DFT results

In4 Pd3 in No. 12 by r2SCAN -> mean first-shell distance at the In site 2.815 Å
In6 S1 Te2 in No. 12 by PBEsol -> mean first-shell distance at the In site 3.365 Å